When trigonal Ba2CuAgSb2 in P-3m1 (periodic 2/2 multilayer) is calculated with PET-OMat-S (machine-learned potential), the bulk modulus is 41 GPa.
We ran hybrid DFT (HSE06) on alpha-silver gallium oxide in R-3m and found that its mean electron mass is 0.35 m_e.